First-principles data

* V_O + NH complex near the a-La2O3/a-SiO2 interface, d_int = 1.8 Å (in a-La2O3, from interface #1): HISS (remark: one site in one model; the glass itself may hold the carrier; the passivant doesn't stay bonded at the defect; its depth differs with its charge; the same calculation in HSE06 missed its lab check) (0/-2) charge transition level above the VBM of amorphous La2O3 4.59 eV
* an O vacancy near the interface of amorphous La2O3 on amorphous HfO2, 5.8 Å into the amorphous La2O3 from interface 2, at a site bonded to 4 La: HISS (remark: one site in one model; includes a wider rearrangement of the stack; not converged with the cell's size; the same calculation in HSE06 missed its lab check) (+1/0) charge transition level above the VBM of amorphous La2O3 4.21 eV